Calculated properties

According to r2SCAN+rVV10, Cs2I6Pd (space group No. 139) has a volumetric mass density of 5.20 g/cm3, an E_hull (compound itself excluded from the hull) of 16 meV atom⁻¹ and an atomisation energy per atom of 2.56 eV per atom.
At the r2SCAN+rVV10 level, BiNbO4 (space group C2/c) shows a volumetric mass density of 7.78 g/cm3 and an atomisation energy per atom of 5.80 eV per atom. Measurements on BiNbO4 (phase not stated) find a density of 7.297 g/cm³ (from XRD lattice parameters).
At the r2SCAN meta-GGA level, iridium sesquiselenide (space group No. 167) shows a volumetric mass density of 10.81 g/cm3 and an atomisation energy per atom of 4.69 eV per atom.
According to optB86b-vdW, corrosive sublimate (space group No. 62) has a volumetric mass density of 5.53 g/cm3 and an E_hull (compound itself excluded from the hull) of -88 meV atom⁻¹. Experiment gives it a density of 5.44 g/cm³ (orthorhombic, 298 K).
At the r2SCAN+rVV10 level, 1T-zirconium disulphide (space group No. 164) shows a volumetric mass density of 3.76 g/cm3, an E_hull (compound itself excluded from the hull) of -55 meV atom⁻¹ and an atomisation energy per atom of 5.84 eV per atom. Experiment gives it a density of 3.87 g/cm³ (hexagonal) and a cohesive energy of 5.98 eV per atom (heats of formation).
At the r2SCAN meta-GGA level, barium silicide (space group No. 160) shows a volumetric mass density of 4.08 g/cm3, an atomisation energy per atom of 4.16 eV per atom and a density of states at the Fermi level of 0.169 per eV per atom. Measurements on BaSi2 (orthorhombic BaSi2 type, Pnma) find a density of 3.54 g/cm³.
According to r2SCAN meta-GGA, GeSi (space group No. 186) has a volumetric mass density of 3.93 g/cm3, an E_hull (compound itself excluded from the hull) of 19 meV atom⁻¹ and an atomisation energy per atom of 4.25 eV per atom.
At the r2SCAN meta-GGA level, Y4Ru2Te3 (space group C2/m) shows a volumetric mass density of 6.47 g/cm3, an E_hull (compound itself excluded from the hull) of 39 meV atom⁻¹, an atomisation energy per atom of 5.12 eV per atom and a density of states at the Fermi level of 0.49 per eV per atom.